DFT results

1. Sr$_3$Au$_2$Al$_2$O$_5$ (I2$_1$3): r²SCAN ΔE$_f$ -2.56 eV/atom
2. Zr$_5$Ti$_3$Tc (R3), spin-orbit: if heavy: linear response in r²SCAN total EPC strength 1.06
3. KCa$_3$GaAl$_2$Ge$_3$O$_{14}$ (P1): the Bethe-Salpeter equation (on r²SCAN's bands) E$_b$^BSE (lowest singlet exciton) 0.723 eV, first bright exciton's oscillator strength in its most strongly absorbed polarisation 0.5 per nm³, total oscillator strength per unit volume of the lowest-energy bright exciton 0.17 per nm³, energy spacing from the lowest singlet exciton (S$_1$) to the first nondark one 0.000 meV, E(first bright exciton) − E(S$_1$) 0.000 meV
4. ScAlO$_3$ (P6$_3$cm): r²SCAN crystal density 3.89 g cm⁻³, cohesive energy per atom 6.80 eV/atom [observed: ScAlO3 (perovskite, Pnma): density = 4.28 g/cm³]
5. BeSiB$_2$O$_6$ (Fdd2): r²SCAN crystal density 3.17 g cm⁻³, formation energy ΔE$_{cp}$ relative to the most competing phases 164 meV/atom, cohesive energy per atom 6.43 eV/atom
6. BeAl2GeO6 (Pnma): r²SCAN computed VBM–CBM gap 4.97 eV
7. CsBaSb (P6$_3$/mmc), temperature: 300: Boltzmann equation in the hybrid HSE06 average lattice thermal conductivity at room temperature from the Boltzmann transport equation (HSE06) 0.67 W/(m·K), HSE06-BTE phonon thermal conductivity at room temperature, minimised over all directions 0.66 W/(m·K), lattice thermal conductivity anisotropy ratio κ$_{max}$/κ$_{min}$ at room temperature (BTE, HSE06) 1.02, mean frequency-normalised phonon linewidth at room temperature from HSE06 Boltzmann transport 7.20 %, wave-like tunneling fraction of κ$_L$ at room temperature from the Boltzmann transport equation with HSE06 14.00 %
8. Re$_2$Os (R3m): Meep, on r²SCAN WGP extinction ratio at 365 nm 44.0 dB, pass-axis transmittance of the wire grid at 365 nm 63 %
9. In$_3$AsSe (R3m): r²SCAN ΔE$_f$ -0.34 eV/atom
10. K2Hf3O6(O2) (Cmcm): HSE06 total magnetic moment per atom 0.00 μ_B/atom
11. Ge$_5$Se$_2$ (Cmmm): r²SCAN+rVV10 total magnetic moment per atom 0.00 μ_B/atom
12. Co4Sn3Ge3Te6 (R-3), (10-11) surface, no spin: r²SCAN (remark: may be polar) specific surface energy 0.70 J m-2
13. La$_4$Ga$_6$O$_{15}$ (Cm): r²SCAN piezoelectric d coefficient for hydrostatic loading 8.6 pC/N, largest shear component of the piezoelectric tensor d$_{ij}$ 16.9 pC/N, largest squared coupling factor of the thickness-shear mode 4.7 %
14. RuTeSe (P213): HSE06 ΔE$_f$ -0.60 eV/atom
15. ZnBeSe$_2$ (P$\bar{4}$m2): HSE06 computed smallest valence-to-conduction band separation at the same k-point 3.45 eV, computed energy gap including spin-orbit interaction 3.31 eV, crystal density 4.83 g cm⁻³, formation energy ΔE$_{cp}$ relative to the most competing phases 33 meV/atom
16. Pr$_2$CuSn$_4$ (Pnma): PBEsol atomic volume 24.9 Å3/atom
17. AlSiP$_3$ (Pnma): r²SCAN ΔE$_f$ -0.38 eV/atom
18. BaSnGeAs$_2$ (P4$_2$mc): HSE06 computed smallest valence-to-conduction band separation at the same k-point 1.02 eV, crystal density 5.43 g cm⁻³, formation energy ΔE$_{cp}$ relative to the most competing phases 3 meV/atom
19. LuAgMg$_2$S$_4$ (Cmmm): r²SCAN K$_0$ 78 GPa
20. pyrite-type MgTe$_2$, temperature: 600, bands: hse06, doping: 21: r²SCAN's bands fitted to HSE06's (without spin-orbit coupling) HSE06 band gap of the band structure used (negative for band overlap) 1.87 eV
21. NiFe$_2$AlTe$_2$ (P6$_3$/mmc): r²SCAN ΔE$_f$ -0.22 eV/atom
22. Sc6TeO12 (R-3): r²SCAN crystal density 3.50 g cm⁻³, cohesive energy per atom 6.17 eV/atom
23. Rb$_4$Cu$_3$MgF$_{12}$ (Im$\bar{3}$): HSE06 computed VBM–CBM gap 4.12 eV
24. Fe2OsBe2Si3 (P4/mmm): r²SCAN (remark: the magnetic order is undecided) total magnetic moment per atom 0.00 μ_B/atom